Calculated properties

Co(Hf) in HfSiO4 in #141 (net charge -2, electron spin 3/2, roughly Cs local symmetry) was studied in DD-PBE0 on HSE06 geometries, where its total spin population on the Co atoms equals 2.81 electrons, its total spin population on the Hf atoms equals 0.00 electrons, its total spin population on the O atoms equals 0.17 electrons and its total spin population on the Si atoms equals 0.01 electrons.
an extra C atom in amorphous WN (in one cell, at the highest saddle of the easiest endless path, with nearby atoms N 1.37, W 2.01, W 2.02, W 2.32 Å away, without zero-point energy) was studied in RPBE on rescaled r²SCAN geometries (remark: not checked against measurements; a lower path may have been missed; for H in metallic glasses such barriers are mostly above the measured ones; a learned potential made the glass), where its activation energy of permeation per atom, from diamond equals 3.41 eV.
Within rev-vdW-DF2, an ordered monolayer of the amine C18H39N (R-NH2 → RNH2*, R = octadecyl) on α-Al2O3 (surface orientation (1-102), no adsorbates) (areal density 2.74 nm⁻², 2-molecule supercell) (remark: this kind of calculation missed its lab check) is found to have a ML thickness (top atom of uncoated substrate to top atom of film, leaving out H) of 12.4 Å.
the gas-phase protolysis TaBr2Cl3 + HCl → TaBrCl4 + HBr was studied in PBE0-D3(BJ)//ωB97X-D3(BJ) (remark: the same calculation in ωB97M-V missed its lab check on activation energies), where its 298 K activation enthalpy for the singlet channel measured from the separated-reactant asymptote equals 4.7 kJ mol⁻¹.
The recoil ejection of CuCl from the surface of initially adsorbate-free Cu(100) slab with Cl added at an areal density of 1.0 nm⁻² (whole CuCl group kicked away from the surface along its normal, ligands shared with neighbours included, 8 Cu-Cu and 3 Cl-Cu surface bonds, Cu 1.67 Å below the topmost atom, 1.01 nm² slab cell at 0 K, single trajectory, 5.193 eV recoil) was studied in r²SCAN molecular dynamics, where its Δz(CuCl, t = 186.65 fs) equals 3.51 Å.
Within DFT (PBEsol), the band of the bend of CH bonded to two C and Hf (the 5th highest in wavenumber of 6 such; 6 modes per cell) at the reacting site after the step Si-H* + Hf(MeCp)2Me(OMe) → Si-Hf(MeCp)2(OMe)* + CH4 on Si(100)-(2×1), with one H on each dimer atom (1.2 nm² cell) (remark: the product may have lower forms) is found to have an ω_harm (intensity-weighted mean) of 797 cm-1.
Within HSE06 hybrid DFT, the Vac(O)-Hf(La) complex in A-La2O3 (charge -2, spin 3/2, on the O site with 4 La at a mean 2.39 Å, about C3v symmetry, nucleus: La with 7 O at 2.39 to 2.79 Å, 3.87 Å from the atom with the most spin, mean of 3 alike) (remark: the ground state is unsure) is found to have a net spin within the atom's Voronoi cell of 0.033 electrons, an atomic p spin population ρ_p (PAW sphere) of 0.001 electrons, a d-orbital spin population in the atom's PAW sphere of 0.013 electrons and an atomic f spin population ρ_f (PAW sphere) of 0.005 electrons.
the transition state of the gas-phase abstraction Ir(Me-amd)(CO)2 + CH3 → Ir(CH3NC(CH2)NCH3)(CO)2 + CH4 (doublet path; Me-amd: N,N'-dimethylacetamidinate) was studied in ωB97X-D3(BJ), where its C···H separation in the bond undergoing cleavage equals 1.30 Å, its Mayer bond order of the scissile carbon–hydrogen bond equals 0.55, its distance between the C and H atoms of the bond being made equals 1.39 Å and its Mayer bond order of the incipient C···H bond equals 0.50.
the Si–Cl bond-breaking reaction of Si(SiH3)3–Cl, a cluster model for Si following halogen-based etching, with HF2⁻(aq) (no added explicit waters, c(etchant) = 1 mol dm⁻³, via an associative pathway) was studied in ωB97M-V/C-PCM//B3LYP-D4 (remark: this method missed its lab check; with so few waters the separated reactants lie too high, so the etchant seems too reactive), where its complexation free energy at 25 °C (reactant complex minus separated reactants) equals 25.5 kJ mol⁻¹, its free energy of the adduct intermediate relative to the isolated reactants at 25 °C equals -28.8 kJ mol⁻¹ and its product-complex free energy at 25 °C, referenced to the free reactants equals -41.2 kJ mol⁻¹.
An O atom (bonded to 1 In, 1 Ga and 1 Zn at 1.86 to 2.13 Å) in amorphous In-Ga-Zn oxide (In:Ga:Zn = 2:3:1) (defect-free, quenched sample 6) was studied in r2SCAN meta-GGA (remark: such values missed their lab check; a learned potential made the glass), where its ¹⁷O quadrupole coupling constant (C_Q) equals -1.94 MHz and its EFG asymmetry parameter η equals 0.51.
The Vac(Al)-C(N) complex in wurtzite AlN (N↑ − N↓ equivalent to 1 μB at q = +1 and 0 μB at q = 0, higher-lying local minimum at q = +1) was studied in DD-r²SCAN (remark: it has rearranged away from the named sites; one charge is never the lowest (negative U); the same atoms are lower as another defect), where its mass-weighted displacement ΔQ between charge states +1 and 0 equals 1.78 amu^½ Å and its maximum ionic displacement between the +1 and 0 charge states equals 0.19 Å.
The N(i)-Ti(Hf) complex in baddeleyite-type HfO2 (N↑ − N↓ equivalent to 0 μB at q = -1 and 1 μB at q = -2, higher-lying local minimum at q = -1) was studied in HISS (remark: one charge is never the lowest (negative U); such barriers missed their lab check, and real ones can be far lower), where its classical thermal barrier for electron capture from the 1D configuration-coordinate model, starting charge state -1 equals 0.39 eV and its Marcus-theory energy barrier to electron capture, initial charge -1 equals 0.43 eV.